Within SevenNet-0 (machine-learned potential), FeMnNaAs₂ (Cmme) is found to have a Voigt–Reuss–Hill shear modulus of 13.40 GPa, a polycrystalline Young's modulus (Hill) of 36.49 GPa and a highest Γ-point phonon frequency of the simulation cell of 310.6 1/cm.
PtPdSTe (Pmm2) was studied in GGA-PBEsol, where its Voigt–Reuss–Hill shear modulus equals 14.99 GPa and its polycrystalline Young's modulus (Hill) equals 42.80 GPa.
Within PET-OMAD-S (machine-learned potential), Ag2HgSiTe4 (I-42m) is found to have a Voigt–Reuss–Hill shear modulus of 14.00 GPa, a polycrystalline Young's modulus (Hill) of 38.04 GPa, a C11 of 57.16 GPa, a C12 of 39.05 GPa, a C13 of 38.71 GPa and a C33 of 56.59 GPa.
Measurements on CdTe (F-43m) find a shear modulus of 14.2 GPa, a Young's modulus of 38.4 GPa, a C11 of 55.7 GPa (zincblende, 77 K), a C12 of 36.81 GPa (zincblende, 298 K), a C44 of 19.9 GPa (cubic, single crystal) and a Poisson's ratio of 0.41 (zincblende). Within GGA-PBEsol, CdTe is found to have a Voigt–Reuss–Hill shear modulus of 14.16 GPa, a polycrystalline Young's modulus (Hill) of 38.14 GPa, a C11 of 52.85 GPa, a C12 of 35.69 GPa, a C44 of 19.81 GPa and a Poisson's ratio (Voigt–Reuss–Hill average) of 0.346.
Within MACE-MPA-0 (machine-learned potential), Ga₂In₂PAs₂Sb (Pmm2) is found to have a Voigt–Reuss–Hill shear modulus of 25.53 GPa, a polycrystalline Young's modulus (Hill) of 66.08 GPa, a highest Γ-point phonon frequency of the simulation cell of 304.9 1/cm, an enthalpy of mixing ΔH_mix from the Pmm2 end members In₄PAs₂Sb and Ga₄PAs₂Sb of 18.11 meV/atom, a Poisson's ratio (Voigt–Reuss–Hill average) of 0.294 and an empirically estimated Vickers hardness of 3.855 GPa.
Within SevenNet-0 (machine-learned potential), TaSiC₂ (P3m1) is found to have a Voigt–Reuss–Hill shear modulus of 63.62 GPa, a polycrystalline Young's modulus (Hill) of 171.3 GPa, a C11 of 294.3 GPa, a C12 of 133.4 GPa, a C13 of 149.0 GPa and a C33 of 229.9 GPa.
CuAu-ordered Ga₀.₅Al₀.₅As was studied in PET-OMat-S (machine-learned potential), where its Voigt–Reuss–Hill shear modulus equals 39.61 GPa, its polycrystalline Young's modulus (Hill) equals 98.28 GPa, its Poisson's ratio (Voigt–Reuss–Hill average) equals 0.241, its longitudinal wave velocity of the polycrystalline aggregate equals 5.180 km s⁻¹, its isotropic aggregate VS equals 3.027 km s⁻¹ and its Debye temperature from elastic wave velocities equals 348.1 K.
Within MACE-MPA-0 (machine-learned potential), NbSi2C3 (Cmc21) is found to have a Voigt–Reuss–Hill shear modulus of 85.61 GPa, a polycrystalline Young's modulus (Hill) of 218.4 GPa and a highest Γ-point phonon frequency of the simulation cell of 576.9 1/cm.
Within PET-MAD-S 1.6 (machine-learned potential), Sc₅YN₆ (C2/m) is found to have a Voigt–Reuss–Hill shear modulus of 154.7 GPa, a polycrystalline Young's modulus (Hill) of 362.1 GPa, a Poisson's ratio (Voigt–Reuss–Hill average) of 0.170, a longitudinal wave velocity of the polycrystalline aggregate of 9.148 km s⁻¹, an isotropic aggregate VS of 5.768 km s⁻¹ and a Debye temperature from elastic wave velocities of 829.3 K.
FeCu3 (P4/mmm) was studied in EAM (force field), where its Voigt–Reuss–Hill shear modulus equals 40.87 GPa, its polycrystalline Young's modulus (Hill) equals 111.2 GPa, its C11 equals 223.1 GPa, its C12 equals 62.81 GPa, its C13 equals 119.1 GPa and its C33 equals 149.0 GPa.
Within MACE-MPA-0 (machine-learned potential), NiPtTi₂Ge₂ (R3m) is found to have a Voigt–Reuss–Hill shear modulus of 56.35 GPa, a polycrystalline Young's modulus (Hill) of 150.1 GPa, a C11 of 225.5 GPa, a C12 of 111.7 GPa, a C13 of 105.8 GPa and a C33 of 241.1 GPa.
WZrN₂ (P6̄) was studied in PET-OMat-S (machine-learned potential), where its Voigt–Reuss–Hill shear modulus equals 143.4 GPa, its polycrystalline Young's modulus (Hill) equals 366.2 GPa, its C11 equals 439.7 GPa, its C12 equals 212.0 GPa, its C13 equals 149.0 GPa and its C33 equals 562.2 GPa.